DFT results

- Fe2CoAs3 [Cmc2_1, No. 36]: DFT (r2SCAN) energy of formation -0.10 eV per atom
- LiSbF6 [R-3, No. 148]: r2SCAN+rVV10 density 4.18 g/cm³, energy above competing phases -149 meV/atom, cohesive energy 3.99 eV/atom
- Cs2BaBr4 [I-42d, No. 122]: r2SCAN+rVV10 computed least direct gap 4.95 eV
- Cs3NiO2(O2)2 [P-1, No. 2]: r2SCAN+U largest atomic moment 0.81 μB, magnetisation 0.15 T
- CaRu2O6 [Pmn21]: DFT (r2SCAN) density 5.32 g/cm³, energy above competing phases 118 meV/atom, cohesive energy 5.06 eV/atom
- Rb7Ca2Y7Se16 [R3m]: r2SCAN+rVV10 energy of formation -2.05 eV per atom
- Na2Fe(O2)(PO4) [P-1]: r2SCAN+U largest atomic moment 3.87 μB, magnetisation 0.00 T, lead of parallel spins over the best other order -47 meV per magnetic atom
- Ba2MnTaO6 [I4/mmm, No. 139]: r2SCAN+U largest atomic moment 3.34 μB, magnetisation 0.00 T, lead of parallel spins over the best other order -9 meV per magnetic atom
- CuMnF4 [P-1]: hybrid DFT (HSE06) computed least direct gap 2.55 eV
- CaCo3Cu2As3 [Cmcm, No. 63]: r2SCAN+rVV10 energy of formation -0.29 eV per atom
- CdUO4 [R-3m]: DFT (r2SCAN) net moment 0.00 μB per atom
- ZnHfO2F2 [P2/c, No. 13]: hybrid DFT (HSE06) computed band gap 5.91 eV